DFT results

| Crystal | Symmetry | Case | Functional | Remark | Result |
|---|---|---|---|---|---|
| rubidium platinum sulfide (Rb2Pt3S4) | Fmmm | V(S) | HSE | - | (0/+) thermodynamic transition level above the valence band edge 0.08 eV; (0/+) thermodynamic transition level below the conduction band edge 2.29 eV; (−/0) thermodynamic transition level above the valence band edge 2.21 eV; (−/0) thermodynamic transition level below the conduction band edge 0.16 eV |
| LiTlHPO3 | C2 | Tl vacancy, in equilibrium with the phases into which the crystal would decompose | r²SCAN+rVV10 with HSE06 band edges | further charges may be stable | formation energy with the Fermi level at midgap 0.96 eV |
| lead titanium oxide (Pb2Ti3O8) | C2/m | (110) slab, outermost layer O, subsurface O and Pb | r²SCAN+rVV10 | - | mean tensile surface stress (τ_11 + τ_22)/2 0.8 N/m |
| barium strontium manganese selenide (BaSrMnSe3) | Pnma | (101) slab, outermost layer Sr, subsurface 2 Se and BaSe | r²SCAN+rVV10 | - | mean tensile surface stress (τ_11 + τ_22)/2 -0.4 N/m |
| InTeCl | P2_1/c | (110) slab, outermost layer Cl, subsurface TeCl, from the bulk band edges | HSE | - | E_vac − E_VBM 6.99 eV |
| Zn2SnSiAs4 | I-4 | V(As) | HSE | - | (0/+) thermodynamic transition level above the valence band edge 0.53 eV; (0/+) thermodynamic transition level below the conduction band edge 0.83 eV; (−/0) thermodynamic transition level above the valence band edge 0.90 eV; (−/0) thermodynamic transition level below the conduction band edge 0.46 eV |
| Sr-Pd-Ga compound SrPd5Ga2 | Immm | V(Pd)^×, palladium-rich environment, lattice site 2d at (x, y, z) = (0.5, 0, 0.5) | r²SCAN | - | formation energy before relaxation 1.85 eV; change in total magnetization 0.0 μB |
| CdZnO2 | Pna21 | interstitial O, in the growth that favours it most | r²SCAN with HSE06 band edges | - | formation energy with the Fermi level at midgap 2.72 eV |
| Y-Au-Sn compound YAuSn | P6_3mc | (0001) slab, outermost layer Y, subsurface Au | r²SCAN | - | workfunction 2.24 eV |
| 4H-SiC | P6_3mc | O(i), under the most favorable growth conditions for the defect | r²SCAN with HSE06 band edges | further charges may be stable | formation energy with the Fermi level at midgap 5.38 eV |
| Zr-Co-Ru compound Zr3CoRu2 | P4/mmm | V(Ru)^×, ruthenium chemical potential at its upper limit | r²SCAN | - | formation energy before relaxation 2.32 eV; change in total magnetization -0.7 μB |
| Zn3SeS2 | Cc | Se(Zn), on the 4a site, fractional coordinates 0.02, 0.41, 0.01 | r²SCAN with HSE06 band edges | - | number of unpaired electrons in the +2 charge state 0.00; number of unpaired electrons in the +1 charge state 1; number of unpaired electrons in the 0 charge state 0.00; number of unpaired electrons in the -1 charge state 1; number of unpaired electrons in the -2 charge state 0.00 |
| lithium copper oxide (LiCuO) | I4/mmm | Mg(Li) | r²SCAN with HSE06 band edges | - | number of unpaired electrons in the +1 charge state 0.00; number of unpaired electrons in the 0 charge state 1 |
| α-Zr5Si4 | - | (100) slab, outermost layer Si, subsurface half a plane of Zr and Zr2Si | r²SCAN | - | workfunction 3.96 eV |
| PdSO4 | C2/c | Cu(i) | r²SCAN with HSE06 band edges | further charges may be stable | (0/+) thermodynamic transition level above the valence band edge 1.88 eV; (0/+) thermodynamic transition level below the conduction band edge 1.27 eV |
| beta-AgVO3 | Cm | interstitial vanadium | r²SCAN with HSE06 band edges | - | (4+/5+) thermodynamic transition level above the valence band edge 0.73 eV; (4+/5+) thermodynamic transition level below the conduction band edge 2.12 eV; (3+/4+) thermodynamic transition level above the valence band edge 0.81 eV; (3+/4+) thermodynamic transition level below the conduction band edge 2.04 eV; (2+/3+) thermodynamic transition level above the valence band edge 1.11 eV; (2+/3+) thermodynamic transition level below the conduction band edge 1.74 eV |
| silver copper aluminum oxide (AgCuAl2O4) | P-6m2 | F(O), on the 2g position, fractional coordinates 0, 0, 0.18 | HSE | further charges may be stable | (0/+) thermodynamic transition level above the valence band edge 1.71 eV; (0/+) thermodynamic transition level below the conduction band edge 0.63 eV |
| strontium gallium phosphide (Sr3Ga2P4) | C2/c | (101) slab, outermost layer Ga, subsurface P | r²SCAN | - | specific surface energy 0.52 J/m² |
| hcp Hf | P6_3/mmc | (10-11) slab, outermost layer Hf, subsurface Hf | r²SCAN | - | displacement of surface hafnium atoms away from the middle of the slab -0.09 Å |
| metavariscite (AlPO4·2H2O) | - | (001) slab, outermost layer half a plane of H, subsurface O, H, O, O, PH, AlO, O, H, O and OH, from the bulk band edges | r²SCAN | - | conduction band minimum below the vacuum level 1.79 eV |
| potassium silver arsenide (K3Ag3As2) | R-3m | Sr(Ag) | r²SCAN+rVV10 with HSE06 band edges | - | number of unpaired electrons in the +1 charge state 0.00; number of unpaired electrons in the 0 charge state 1 |
| Ca2SiSe4 | Pnma | Si(i) | HSE | - | (2+/4+) thermodynamic transition level above the valence band edge 0.32 eV; (2+/4+) thermodynamic transition level below the conduction band edge 3.13 eV; (0/2+) thermodynamic transition level above the valence band edge 1.45 eV; (0/2+) thermodynamic transition level below the conduction band edge 2.00 eV; (−/0) thermodynamic transition level above the valence band edge 2.51 eV; (−/0) thermodynamic transition level below the conduction band edge 0.95 eV |
| Na5Nd4Si4O16F | I-4 | P(Si) | DD-RSH-CAM | 4f levels left out | (−/+) thermodynamic transition level above the valence band edge 7.29 eV; (−/+) thermodynamic transition level below the conduction band edge 1.15 eV |
| wadsleyite (Mg2SiO4) | Imma | (001) slab, outermost layer half a plane of Mg4O4, subsurface 2 O, from the bulk band edges | HSE | - | conduction band minimum below the vacuum level 1.53 eV |